{"formula": "Hf3Zn11", "sg": "Immm", "xc": "r²SCAN", "absorption of a small sphere in water (400 to 700 nm) [μm²/μm³]": 16, "absorption of a small sphere in water (700 to 1350 nm) [μm²/μm³]": 5.7}
{"formula": "MnPt5Si", "sg": "P4/mmm", "xc": "r²SCAN", "formation energy [eV/atom]": -0.6}
{"formula": "La₃SiO₂N₃", "sg": "Fmm2", "xc": "r²SCAN", "formation energy [eV/atom]": -2.3}
{"formula": "PdVF₆", "sg": "P1̄", "xc": "r2SCAN+U shifted to the HSE06 gap", "onset of direct absorption at 1 per μm [eV]": 3.26, "calculated onset above band gap [eV]": 0.15, "onset of direct absorption at 10 per μm [eV]": 3.29, "direct absorption at 589 nm [per μm]": 0.00, "efficiency of an ideal solar cell 0.5 μm thick by direct absorption [%]": 2.3}